F at an S vacancy near the interface of hexagonal BN with monolayer MoS$_2$, defect depth 1.5 Å from interface 1, host monolayer MoS$_2$ | r2SCAN+rVV10 (remark: one site in one model; includes a wider rearrangement of the stack; a broken-symmetry spin state; not checked against measurements) | binding energy (positive if bound) relative to interstitial F 0.2 Å into the monolayer MoS2 (Fermi level at the CBM of monolayer MoS2) 1.45 eV